DFT results

Neutral yttrium on the scandium site (Y_Sc) (site 2 of 2) in monoclinic Y2Sc4InN7 [#12] (42-site supercell, all Δμ = 0 relative to the elemental phases) was studied in DFT (r2SCAN), where its defect formation energy equals 0.54 eV.
Within DFT (r2SCAN), Y substituting for Hf in HfZrAsP [P-3m1] (1 in 8) is found to have a DOS within ~0.4 eV of E_F of 0.284 states/eV per atom.
rhombohedral La2PtAl [#160] was studied in DFT-PBEsol (remark: without LO-TO splitting), where its highest-frequency Γ mode without LO–TO splitting equals 293 cm^-1.
Within hybrid DFT (HSE06), a zirconium atom occupying a hafnium lattice site (Zr_Hf) in tetragonal Hf2AlGe4 [#115] (1 out of 8) is found to have a substitutional energy of -0.40 eV.